DFT results

## cyclo[C(CHCH2)CHCHCHCH] adsorbed on Ru(10-11)
r2SCAN+rVV10//rev-vdW-DF2 results
remark: the same calculation in rev-vdW-DF2 missed its lab check
formation energy ΔEf with respect to gaseous CH4 and H2: 5.17 eV